{"formula": "Ag1 Ga1 Ni1 Sc1", "sg": "P-3m1, No. 164", "xc": "PET-OMat-S (machine-learned potential)", "remark": "without LO-TO splitting", "ω_max(Γ) [cm^-1]": 241}
{"formula": "monoclinic niobium ditelluride", "sg": "C2/m, No. 12", "case": "(010) in-plane biaxial strain of +1.5%", "xc": "MS-B86bl", "average DOS within approximately ±0.2 eV of the Fermi level [states/eV per atom]": 0.408}